Q: What does DFT-r2SCAN give for S at the (221)[1-10] Σ9 STGB of fcc Ir (dopant on Ir site, 2.25 dopant atoms/nm²)?
A: The min. S-Ir interatomic distance, d_min is 2.27 Å, the net Bader charge of the S solute atom is -0.19 e and the segregation-induced normal expansion of the grain boundary, relative to the undecorated boundary is 0.03 Å.